C1 Mn2 Si1 Zr1 in Cmcm by DFT-r2SCAN => elastic constant (C11) 262 GPa, elastic constant (C12) 121 GPa, elastic constant (C13) 119 GPa, elastic constant (C22) 231 GPa, elastic constant (C23) 75.4 GPa, elastic constant (C33) 362 GPa
potassium sodium platinum phosphide KNaPtP<sub>2</sub> in Cmcm by DFT-r2SCAN => elastic constant (C44) 26.8 GPa, elastic constant (C55) 8.7 GPa, elastic constant (C66) 19.3 GPa
yttrium aluminum phosphide Y<sub>4</sub>Al<sub>2</sub>P in C2/m by DFT-r2SCAN => elastic constant (C46) 8.6 GPa
lithium europium germanide LiEu<sub>2</sub>Ge<sub>3</sub> in Pnnm by DFT-r2SCAN => elastic constant (C11) 101 GPa, elastic constant (C12) 22.6 GPa, elastic constant (C13) 28.4 GPa, elastic constant (C22) 96.6 GPa, elastic constant (C23) 19.0 GPa, elastic constant (C33) 93.6 GPa
Sr2(O2)F2 in C2/m by DFT-r2SCAN => elastic constant (C44) 43.3 GPa, elastic constant (C55) 35.8 GPa, elastic constant (C66) 32.7 GPa, elastic constant (C15) 4.9 GPa, elastic constant (C25) -3.0 GPa, elastic constant (C35) 7.2 GPa
strontium lanthanum phosphide SrLa<sub>5</sub>P<sub>6</sub> in C2/m by r2SCAN+rVV10 => elastic constant (C44) 46.5 GPa, elastic constant (C55) 46.5 GPa, elastic constant (C66) 36.2 GPa, elastic constant (C15) -14.4 GPa, elastic constant (C25) 14.5 GPa, elastic constant (C35) 0.6 GPa
C<sub>11</sub>H<sub>12</sub>Cl<sub>2</sub> in P-1 by r2SCAN+rVV10 => elastic constant (C11) 20.0 GPa, elastic constant (C12) 8.5 GPa, elastic constant (C13) 5.9 GPa, elastic constant (C22) 21.4 GPa, elastic constant (C23) 4.4 GPa, elastic constant (C33) 19.8 GPa
Ca1 O6 P2 in Cc by DFT-r2SCAN => elastic constant (C46) -18.0 GPa